Computed values

## Ag atom inserted into amorphous SiOCN containing 11% H, q = 0, cell-to-cell mean
r2SCAN meta-GGA results
remark: the glass is a bond-switching model
Ag Bader charge, transition-state configuration of migration: 0.11 e
N↑ − N↓ at the saddle point of migration: 1 μB
NN distance of Ag (migration transition state, TS): 2.32 Å
E_strain of the glass (transition state of migration): 0.48 eV